* GaAl2As3 [Imm2]: PBEsol volume 22.9 Å³/atom